First-principles data

Pd6In (space group R-3) by HSEsol -> density of states within about 0.2 eV of the Fermi energy 0.621 states/eV per atom